Computed values

thermal ALD of Ru on Ru(10-11) from Ru(chd)(CO)3, then O3, then H2, doses: 10 Pa for 2 s then 100 Pa for 10 s then 100 Pa for 10 s, with 5 s purges, chd: 1,3-cyclohexadiene by a mean-field microkinetic model on optB88-vdW//rev-vdW-DF2 (worse than guessing on published processes) (remark: this model missed its lab check; the precursor already loosens a ligand as it lands; the model has no sink for the precursor's carbon, so any that stays limits growth; no sign that the precursor is stable; saturation is unsure, as dense layers rebuild the surface) -> maximum deposition temperature within the ALD window, scanned from 50 to 400 °C 75 °C